Simulation summary

tetragonal Cu5Zn2Al (I4/mmm, no. 139), (100) slab, 9.3 Å film
functional: HSE
remark: doubtful
density of electronic states g(E) within roughly 0.2 eV on either side of the Fermi level: 0.207 states/eV per atom

MgIn2 (P-62m), (10-10) surface, 19.4 Å film
functional: LDA
workfunction: 3.66 eV

trigonal Zr2Sn2S3Se5 (P3m1, no. 156), neutral tin-on-sulfur antisite (Sn_S) (site 3 of 3), 36-atom cell
functional: r2SCAN+rVV10
average outward displacement of the defect's nearest neighbors: 0.123 angstrom
largest atomic shift in the host crystal: 0.123 angstrom

Zr2SSe3 (Pmn21)
functional: r2SCAN+rVV10
average electron effective mass: 0.63 mₑ

tetragonal CuInSn (P4/nmm, no. 129)
functional: MACE-MPA-0 (machine-learned potential)
atomic volume: 22.6 Å³/atom

orthorhombic Sr2LaNbN4 (Pmn21, no. 31), neutral nitrogen vacancy (V_N) (site 1 of 3), 32-atom cell
functional: r2SCANh
calculated largest gap near E_F: 0.953 eV
calculated electronic gap between occupied and empty levels: 0.600 eV
net spin magnetic moment per cell: 1 μB

SrScPd2Al (I-4m2), (100) surface, 6.4 Å film
functional: r2SCAN+D3(BJ)-ATM
density of electronic states g(E) within roughly 0.2 eV on either side of the Fermi level: 0.692 states/eV per atom

tetragonal V4TiNbGa4 (P4/m, no. 83)
functional: r²SCAN
E_form: -0.26 eV per atom

rhombohedral Ga2CrAlO6 (R3, no. 146)
functional: r²SCAN
bulk modulus B: 240 GPa

rhombohedral FePt4 (R-3m, no. 166), (10-11) slab, 9.4 Å film
functional: r²SCAN
workfunction: 5.34 eV

trigonal Pt2In3 (P-3m1, no. 164), (0001) slab, 5.5 Å film
functional: GGA-PBEsol
density of electronic states g(E) within roughly 0.2 eV on either side of the Fermi level: 0.446 states/eV per atom

tetragonal Sc4RhPd3 (P4/mmm, no. 123), (110) slab, 6.8 Å film
functional: GGA-PBEsol
workfunction: 3.81 eV

LaPtAuSi2, (100) film, about 11 Å thick (on the ordered crystal's own axes), with Cu for the outermost Au
functional: GGA-PBEsol
density of electronic states g(E) within roughly 0.2 eV on either side of the Fermi level: 0.523 states/eV per atom

tetragonal CaMnAsH (P4/nmm, no. 129), (100) slab, 7.6 Å film
functional: mBEEF
density of electronic states g(E) within roughly 0.2 eV on either side of the Fermi level: 0.373 states/eV per atom
spin polarization near the Fermi level: 19.94 %
maximum local spin moment: 3.377 μB

V4Pd5, (001)-oriented film, about 7 Å thick, with Ag for the outermost Pd
functional: GGA-PBEsol
density of electronic states g(E) within roughly 0.2 eV on either side of the Fermi level: 0.948 states/eV per atom

inverse trirutile WV2O6, (100) slab, 4.6 Å film
functional: GGA-PBEsol
density of electronic states g(E) within roughly 0.2 eV on either side of the Fermi level: 0.379 states/eV per atom
spin polarization near the Fermi level: 72.02 %
maximum local spin moment: 1.323 μB